{"compound": "4H-NbSe2", "space_group": "P-6m2", "method": "r2SCAN+rVV10", "formation energy per atom [eV atom⁻¹]": -0.98}
{"compound": "Pb0.886Ge0.114Te", "space_group": "Fm-3m", "system": "random-alloy phase", "method": "r2SCAN+rVV10", "formation energy per atom [eV atom⁻¹]": -0.42}
{"compound": "Co3 O6 Y1", "space_group": "C2/m", "method": "DFT (r2SCAN)", "formation energy per atom [eV atom⁻¹]": -1.96}
{"compound": "Tl3Pm2ErTe6", "space_group": "C2/m", "method": "r2SCAN+rVV10", "formation energy per atom [eV atom⁻¹]": -1.24}
{"compound": "barium hexathiohypodiphosphate", "space_group": "P2_1/c", "method": "r2SCAN+rVV10", "formation energy per atom [eV atom⁻¹]": -1.40}
{"compound": "MnPt0.5Rh0.5", "space_group": "Pm-3m", "system": "random-alloy phase", "method": "DFT (r2SCAN)", "formation energy per atom [eV atom⁻¹]": -0.55}
{"compound": "PtNb8S20", "space_group": "C2/m", "method": "r2SCAN+rVV10", "formation energy per atom [eV atom⁻¹]": -1.10}
{"compound": "LaTi0.5Ga0.5O3", "space_group": "Pnma", "system": "random-alloy phase", "method": "r2SCAN+U", "formation energy per atom [eV atom⁻¹]": -3.31}
{"compound": "Ni1 Te4 V1", "space_group": "P2/m", "method": "r2SCAN+rVV10", "formation energy per atom [eV atom⁻¹]": -0.31}
{"compound": "ordered Ga0.5Al1.5O3", "space_group": "R-3", "method": "DFT (r2SCAN)", "formation energy per atom [eV atom⁻¹]": -2.99}
{"compound": "MoSe1.5Te0.5", "space_group": "P6_3/mmc", "system": "random-alloy phase", "method": "r2SCAN+rVV10", "formation energy per atom [eV atom⁻¹]": -0.63}
{"compound": "Ge0.375Sn0.625S", "space_group": "Pnma", "system": "random-alloy phase", "method": "r2SCAN+rVV10", "formation energy per atom [eV atom⁻¹]": -0.42}